| formula | system | method | remark | E_pot relative to the resting slab plus the isolated projectile [eV] |
|---|---|---|---|---|
| Si(100)-(2×1), with one Cl on each dimer atom | one impact of a neutral 50 eV Xe atom, incident along the normal, on a line that passes 1.91 Å from Si 1.2 Å below the top and 0.14 Å from Si 2.5 Å below the top, slab at 0 K, at the moment of the greatest force on the projectile | HSE06 on r2SCAN geometries | not checked against measurements; one trajectory, not a mean | 15.99 |